{"formula": "trigonal Se(10-10)/orthorhombic BiNbO4(110) heterojunction", "xc": "r2SCAN+rVV10 with HSE06 band edges", "valence-band edge of Se above that of BiNbO4 [eV]": 2.38, "conduction-band edge of Se above that of BiNbO4 [eV]": -0.188}
{"formula": "HfSe2/Mo0.75W0.25S2 van der Waals heterostructure", "xc": "r2SCAN+rVV10 with HSE06 band edges", "conduction-band edge of HfSe2 above that of Mo0.75W0.25S2 [eV]": -0.666}
{"formula": "P-6m2 TaN(10-10) on Fm-3m Cu(100), fit 4", "xc": "r2SCAN+rVV10", "work of separation [J/m²]": 2.07, "shortest distance across the interface [Å]": 1.95, "Φ(TaN) − Φ(Cu) [eV]": 0.943}
{"formula": "inverse perovskite Sr3GeO", "sg": "Pnma", "xc": "DD-r2SCANH with spin-orbit coupling", "smallest vertical gap relative to the band gap E_g, both from DD-r2SCANH [eV]": 0.00}
{"formula": "trigonal Sb2Te(0001) contact on rhombohedral KLaO2(0001)", "xc": "r2SCAN+rVV10 with HSE06 band edges", "remark": "this method failed a lab check: a barrier's change between two metals on one substrate", "n-type Schottky barrier height [eV]": 4.42, "p-type Schottky barrier height [eV]": 0.711}
{"formula": "rhombohedral Ti5Al2C3(0001) grown on monoclinic HfSe3(001)", "xc": "r2SCAN+rVV10", "shortest distance across the interface [Å]": 2.44, "interfacial dipole shift [eV]": 0.0501}
{"formula": "tetragonal Ta4N5(100) grown on hexagonal NbB2(0001)", "xc": "r2SCAN+rVV10", "work of separation [J/m²]": 3.75, "shortest distance across the interface [Å]": 2.08, "Φ(Ta4N5) − Φ(NbB2) [eV]": -1.09}
{"formula": "trigonal Te(10-10)/orthorhombic OsAs2(101) heterojunction", "xc": "r2SCAN+rVV10 with HSE06 band edges", "valence-band edge of Te above that of OsAs2 [eV]": 0.185, "conduction-band edge of Te above that of OsAs2 [eV]": -0.657}